Computed values

RPBE on rescaled r²SCAN geometries run on trigonal Al₃Ni₂ in P-3m1, interstitial boron atom, other low-energy configuration (not the ground-state site), B next to 3 Ni and 4 Al, Al host atoms pushed off lattice sites, d = 1.22 Å to nearest ideal Al site (remark: not checked against measurements; the lowest interstitial has a host atom off its site, which may take a high barrier to reach) finished: relative energy (above r2SCAN's most stable site, which has B next to 8 Al and 3 Ni, host Ni displaced off the lattice sites; without zero-point energy) = 0.02 eV
rev-vdW-DF2 run on α-cristobalite SiO2(101) with 4.9 single silanols per nm², band of the bend of OH bonded to Hf and Si (one mode per cell) at the reacting site before the step O-HfCl3* + H2Se → O-HfCl2(SeH)* + HCl (earlier: HfCl4 binds at O-H and loses Cl as HCl), 1.6 nm² cell (remark: not checked against measurements) finished: infrared intensity (per cell, field normal to the surface) = 83 km/mol
RPBE//r²SCAN+rVV10 run on AlN(0001) at 3 F per 4 top-layer Al, in which 6.0 N atoms per nm² have each been replaced by 3 F, reaction N(surface) + 3 HF(g) → 3 F(surface) + NH3(g), surface area of 1.00 nm² per cell (remark: not checked against measurements; a rebuilt layer, which a real surface needn't reach; the polar slab has an unscreened field) finished: mean reaction energy (from zero up to this coverage) = -3.21 eV, mean reaction energy (from 4.0 per nm² up to this coverage) = -2.90 eV
LAK on r²SCAN geometries run on amorphous In-Ga-Zn-O (In:Ga:Zn = 3:1:1), O atom (bonded to 3 In; 3.56 Å from the defect) at interstitial H (charge +1; as a hydroxyl; nearest metals Zn at 2.3 Å, Zn at 2.5 Å, In at 2.6 Å, In at 2.8 Å and In at 2.8 Å) (remark: such values missed their lab check; a learned potential made the glass; includes a lasting rearrangement of the glass) finished: quadrupole coupling C_Q of ¹⁷O = 4.56 MHz
ωB97X-D3(BJ) run on reactant complex of the gas-phase protolysis Hf(N(CH3)2)4 + (CH3)3CNH2 → Hf((CH3)3CNH)(N(CH3)2)3 + HN(CH3)2, multiplicity: singlet finished: entropy at 298 K and 1 bar relative to the separated reactants = -195.7 J/(mol K), total Hirshfeld charge on the first reactant's atoms = -0.20 e
r²SCAN-D4//ωB97X-D3(BJ) run on the gas-phase oxidative addition Rh(EtCp)(CO) + HF → RhH(EtCp)F(CO) (remark: the same calculation in ωB97M-V missed its lab check on transition metals' reaction enthalpies) finished: reaction enthalpy at 298 K = -103.3 kJ/mol
rev-vdW-DF2 run on reaction Al(CH₃O)(CH₃)₂* → Al(CH₃)₂* + CH₃O* on Al-terminated D0₂₃-ZrAl₃(110) (remark: this method missed its lab check) finished: activation barrier from the adsorbed reactant = 0.56 eV, energy of the transition state relative to the gas-phase reactant = -1.38 eV
DFT (r2SCAN) run on Sn at the coincidence interface of Ru(0001) with N-terminated WC-type TaN(0001), one solute atom per 1.01 nm², matched at 16:13 surface cells, rotated by 13.9°, TaN strained by 2.2% and 2.2% (remark: this method missed its lab check; an idealized interface, with no sites tried inside the TaN; the fracture surfaces are metastable) finished: Rice-Wang change in the work of separation per solute atom (negative if embrittling) (solute on the TaN fracture surface) = -1.68 eV, change in the work of separation per area (solute on the TaN fracture surface) = -0.27 J/m²
RPBE run on thorium diffusion along the coincidence-site-lattice interface between iridium (111) and titanium-terminated TiN(111), surface cell ratio 16:13, misorientation 13.9°, ε1 = 0.8% and ε2 = 0.8% in TiN (remark: the same calculation in r2SCAN missed its lab check; an idealized interface) finished: energy of the substitutional Th above the most stable state of Th there = 0.00 eV, energy of the pair of substitutional Th and a vacancy on Ir sites above the most stable state of Th there = 0.18 eV
r²SCAN on r²SCAN+rVV10 geometries run on 2H-WSe2 (P63/mmc) with Br on 1.56% of the Se sites (5.0×10²⁰ cm⁻³), bulk layered crystal, periodic array of neutral dopants, at the undoped r2SCAN+rVV10 lattice, no spin-orbit coupling (remark: not checked against measurements; one dopant per cell can't show mixed charge states) finished: number of free electrons per dopant = 1
LC-ωPBE-D3(BJ)/SMD//B3LYP-D4 run on Si-N bond breaking by H2O (aqueous, Si3N4 cluster model SiF₃-NHSiH₃), 2 additional explicit water molecules, pure water, associative mechanism (remark: this method missed its lab check; the change with temperature is unreliable; ωB97M-V's Si-N barriers are far below those from measured etch rates) finished: log10 of the Eyring rate per bond in s⁻¹ (80 °C, in pure water) = 4.9, log10 of the Eyring rate per bond in s⁻¹ (160 °C, in pure water) = 4.9
DD-PBE0 on HSE06 geometries run on alpha-Al2O3 in R-3c, Zn on Al's site next to a vacancy of O, charge +2, spin 1/2, about C1 symmetry, nucleus: Al with 6 O at 1.84 to 2.00 Å, 1.87 Å from the atom with the most spin (remark: the isotropic part lacks core polarization) finished: isotropic ²⁷Al hyperfine coupling a = -12.2 MHz, axial ²⁷Al hyperfine coupling b (A∥ = a + 2b) = -0.43 MHz
hybrid DFT (HSE06) run on m-hafnium oxide, tin dopant on a hafnium site complexed with a tungsten dopant on a hafnium site, energetically preferred configuration in each charge state (remark: the supercell may bias an open shell's anisotropy; not checked against measurements) finished: lowest principal value of the elastic dipole (positive if it expands the crystal) (charge 0) = -6.8 eV, middle principal value of the elastic dipole (positive if it expands the crystal) (charge 0) = -3.4 eV, highest principal value of the elastic dipole (positive if it expands the crystal) (charge 0) = -2.6 eV
LC-ωPBE-D3(BJ)/SMD//B3LYP-D4 run on Ge(OH)₃-OSiH₃ + HF₂⁻ reaction (aqueous, Ge-O cleavage, SiGe oxide cluster model), etchant 1 mol dm⁻³, 1 additional explicit solvent water, associative mechanism (remark: this method missed its lab check; the change with temperature is unreliable; with so few waters the barrier may be far off) finished: log10 of the Eyring rate per bond in s⁻¹ (80 °C, 1 mol/L of etchant) = 6.5
HSE06 on r²SCAN+rVV10 geometries run on bilayer of H-WSeTe (Te-W-Se from the bottom) on H-WSeTe (Se-W-Te from the bottom) in AbA BcB stacking, stacking order: bottom → top, anions: uppercase (remark: not checked against measurements) finished: splitting of the top two valence bands at K = 43 meV, mean electrostatic potential at the upper layer's atoms minus the lower's = -26.0 mV
PBE0-D4//rev-vdW-DF2 run on solid La(thd)3(bipy), hypothetical molecular crystal, P-1, primitive cell containing 2 f.u., structure prototype: the Dy analog (remark: the same calculation in rev-vdW-DF2 missed its lab check on differences between like compounds; melting and decomposition are ignored; this method overstates metal-organics' vapor pressures, on average over tenfold; a very soft mode may overstate the entropy and pressure) finished: log10 of the vapor pressure in Pa (25 °C) = -7.7, log10 of the vapor pressure in Pa (175 °C) = 2.9, log10 of the vapor pressure in Pa (225 °C) = 4.9, log10 of the vapor pressure in Pa (275 °C) = 6.6, sublimation temperature at a vapor pressure of 1 Torr = 433 K
ωB97M-V//ωB97X-D3(BJ) run on the reactant complex of the gas-phase ligand exchange GaH(CH3)2 + BH3 → GaH2(CH3) + BH2CH3, singlet (remark: not checked against measurements) finished: enthalpy at 298 K relative to the separated reactants = -144.5 kJ/mol
DFT (PBEsol) run on magnesium at the coincidence-lattice interface between Mo(110) and the N-terminated (000-1) face of wurtzite-structure AlN, A = 0.84 nm² per solute, coincidence lattice of 6:5 surface meshes, azimuthal rotation 19.5°, AlN strained by 1.4% and -0.6% (remark: not checked against measurements; an idealized interface, with no sites tried inside the AlN) finished: segregation energy from a substitutional site in bulk Mo (negative if bound) (most stable site) = -1.05 eV
hybrid DFT (HSE06) run on O interstitial near the amorphous Al₂O₃/amorphous InGaZnO₄ interface, z = 0.9 Å into a-Al₂O₃ (z = 0 at interface 2), nearest bonded atoms 2 O at q = +2 and 3 Al at q = -2 (remark: one site in one model; a metastable level; not converged with the cell's size; this method missed its lab check; includes rebonding) finished: mass-weighted displacement ΔQ between the charge states (0/-1) = 14.0 amu^½ Å
rev-vdW-DF2//r²SCAN+rVV10 run on Si(100)-(2×1), with one F on each dimer atom, etch step F(g) → F (on the site's own Ge), with the surface's Si-Si and Ge-F parted, and Si-F formed (the first reaction of F• near the Ge-Si back bond of (*Si)GeF3; once the site has reacted with 2 F2; Ge in place of the reacting Si atom), 1.18 nm² cell (remark: not checked against measurements) finished: reaction energy (from the separated reactants to the product) = -3.75 eV
rev-vdW-DF2 run on Ge(100)-(2×1) with 0.5 ML OH and 0.5 ML H (one of each on every dimer, OH all on one side of the row), band of the Hf-N stretch of N bonded to two C and Hf (mixed with the N-C stretch of CH2 bonded to C and N; the 2nd highest in wavenumber of 3 such; one mode per cell) at the reacting site after the step O-H* + Hf(NEtMe)4 → O-Hf(NEtMe)3* + HNEtMe, in-plane cell area of 1.3 nm² (remark: not checked against measurements; the product may have lower forms) finished: infrared intensity (per cell, field normal to the surface) = 0.0 km/mol
r²SCAN on HSE06 geometries run on 4H-silicon carbide, silicon-on-carbon antisite defect complexed with a vanadium dopant on a silicon site, 4H polytype, charge -1, spin 1, on the quasi-cubic site of C and the quasi-cubic site of Si, about C3v symmetry, nucleus: Si with 4 C at 1.84 to 1.89 Å, 3.18 Å from the atom with the most spin, mean of 6 alike (remark: the isotropic part lacks core polarization) finished: isotropic ²⁹Si hyperfine coupling a = -9.36 MHz, axial ²⁹Si hyperfine coupling b (A∥ = a + 2b) = -0.64 MHz
HSE06 on r²SCAN geometries run on amorphous gallium-zinc oxide (5:1 Ga:Zn), Ga atom (bonded to 5 O; to 4 O without the defect; 3.67 Å from the defect) at an O vacancy (charge 0; the missing O was bonded to 3 Ga; nearest metals Ga at 1.4 Å, Ga at 1.6 Å, Ga at 2.6 Å, Ga at 3.3 Å and Ga at 3.3 Å) (remark: such values missed their lab check; a learned potential made the glass; includes a lasting rearrangement of the glass) finished: quadrupole coupling C_Q of ⁷¹Ga = -20.2 MHz
r²SCAN ΔSCF run on amorphous In-Ga-Zn-O (In:Ga:Zn = 1:4:1), O atom (neighbours Ga at 1.85 Å (which has 4 O), Ga at 1.88 Å (4 O), Ga at 1.89 Å (4 O); 2.5 Å from the defect) at an O vacancy holding one H (charge +1; as H on metal; the missing O was bonded to 3 Ga; nearest metals Ga at 1.8 Å, Ga at 2.0 Å, Ga at 2.5 Å, Ga at 3.4 Å and In at 3.6 Å) (remark: not checked against measurements; a learned potential made the glass; without the cell's charged background, about 0.2 eV higher per unit of positive charge) finished: core-level O 1s binding-energy shift (relative to its element's mean in the defect-free film) = 1.03 eV